| crystal | space group | functional | remark | net spin moment [μ_B/atom] |
|---|---|---|---|---|
| LiBa3RuNb4O15 | P-1, #2 | r2SCAN | - | 0.00 |
| CaGa2Te4 | P-3m1, #164 | r2SCAN | - | 0.00 |
| LuAl3O6 | P42/nmc, #137 | r2SCAN | - | 0.00 |
| Hf3O5 | C2/m | r2SCAN | - | 0.00 |
| TiNi2Si2Bi | Pmmm | r2SCAN | the magnetic order is undecided | 0.04 |
| PdSc2O4 | P4/ncc | r2SCAN | - | 0.00 |
| Hf12Re3Ir49 | Fm-3m, #225 | r2SCAN | - | 0.00 |
| MgB4O6F2 | P41212 | r2SCAN+rVV10 | - | 0.00 |
| Mg4SnB2 | C2/m | r2SCAN | - | 0.00 |
| NiCr2S4 | C2/m, #12 | r2SCAN | - | 0.00 |
| AgNb2Br2F12 | P-1, #2 | rev-vdW-DF2 | - | 0.00 |
| MgNiZrO4 | P2/c, #13 | r2SCAN+U | the magnetic order is undecided | 0.17 |